DFT results

When B8 BaO (external pressure of 8 GPa) is calculated with DFT-HSE06, the change in volume is -8.542 %. When ZnS [P3m1] (at 4 GPa) is calculated with DFT-HSE06, the change in volume is -4.698 %. When Au5Ag4Sb [P3m1] (at 8 GPa) is calculated with DFT-r2SCAN, the change in volume is -6.680 %. We ran DFT-r2SCAN on Pt3Cu2 [R-3m] (at 20 GPa) and found that its change in volume is -7.014 %. When layered perovskite Sr₂RuO₄ [I4/mmm, No. 139] (external pressure of 5 GPa) is calculated with DFT-r2SCAN, the change in volume is -3.078 %. We ran DFT-PBEsol on tetragonal Al2 Cr1 Ge1 [I4/mmm, No. 139] (external pressure of 15 GPa) and found that its change in volume is -10.13 %. When trigonal C8 Nb3 Si5 [P3m1, No. 156] (external pressure of 6 GPa) is calculated with DFT-r2SCAN, the change in volume is -2.730 %. We ran DFT-r2SCAN on trigonal Ca1 Co2 Mg1 Si2 [P3̄m1, No. 164] (external pressure of 6 GPa) and found that its change in volume is -5.841 %. When rhombohedral Ag6 As1 P1 S6 [R3, No. 146] (external pressure of 0.5 GPa) is calculated with DFT-r2SCAN, the change in volume is -1.524 %. When trigonal Cr1 Se4 Te2 W2 [P3m1, No. 156] (external pressure of 2 GPa) is calculated with r²SCAN+rVV10, the change in volume is -4.478 %. We ran DFT-r2SCAN on TaCrW2C3 [R3m] (at 6 GPa) and found that its change in volume is -1.774 %. We ran DFT-r2SCAN on hexagonal Al1 Au1 B4 [P6/mmm, No. 191] (external pressure of 9 GPa) and found that its change in volume is -4.622 %. We ran DFT-r2SCAN on hexagonal As2 La2 Pd1 [P6₃/mmc, No. 194] (external pressure of 0.5 GPa) and found that its change in volume is -0.579 %. We ran r²SCAN+D3(BJ) on rhombohedral Bi3 In1 S6 [R3m, No. 160] (external pressure of 1.5 GPa) and found that its change in volume is -3.760 %. We ran DFT-r2SCAN on tetragonal Nb₅Ge₃ (external pressure of 5 GPa) and found that its change in volume is -2.436 %. We ran DFT-r2SCAN on tetragonal Cu8 Ge1 [I4/mmm, No. 139] (external pressure of 5 GPa) and found that its change in volume is -2.975 %. We ran DFT-r2SCAN on trigonal C4 Ta1 Ti2 V3 [P3̄m1, No. 164] (external pressure of 8 GPa) and found that its change in volume is -3.781 %. We ran DFT-HSE06 on hexagonal Ca1 F2 [P6₃/mmc, No. 194] (external pressure of 12 GPa) and found that its change in volume is -13.10 %. We ran DFT-r2SCAN on WPt5 [P4/mmm] (at 10 GPa) and found that its change in volume is -3.260 %. We ran DFT-r2SCAN on T′-type La₃Ni₂O₆ (external pressure of 8 GPa) and found that its change in volume is -4.753 %. We ran DFT-r2SCAN on Hf3Mo2C2N3 [R3m] (at 2.5 GPa) and found that its change in volume is -0.978 %. When trigonal Ag1 F3 Li2 [P3̄m1, No. 164] (external pressure of 4.5 GPa) is calculated with DFT-HSE06, the change in volume is -5.532 %. We ran DFT-PBEsol on trigonal Ge1 Mn2 Rh3 [P3̄m1, No. 164] (external pressure of 9 GPa) and found that its change in volume is -3.707 %. When trigonal Co1 Ni1 P4 W2 [P3̄m1, No. 164] (external pressure of 3 GPa) is calculated with DFT-r2SCAN, the change in volume is -1.332 %.